DFT results

r2SCAN+rVV10 gives half-Heusler ScNiBi (space group F-43m) a calculated energy gap of 0.26 eV.

r²SCAN predicts that BaMnCuP2 (space group I-4m2) has a calculated energy gap of 0.00 eV.

GGA-PBE gives ScRbCl₃ (space group P6₃/mmc) a calculated energy gap of 0.00 eV.

r²SCAN gives Cr₂Mg₃N₆ (space group P1) a calculated energy gap of 0.72 eV.

HSE predicts that cubic K2LiAlF6 (space group Fm-3m) has a calculated energy gap of 10.22 eV.

HSE predicts that Tl₃Cs₂I₅Br₂ (space group Amm2) has a calculated energy gap of 1.23 eV.

r²SCAN predicts that ZnEuSi (space group P6₃/mmc) has a calculated energy gap of 0.00 eV.

r2SCAN+U predicts that Hf₂NiSrO₆ (space group C2/m) has a calculated energy gap of 3.61 eV.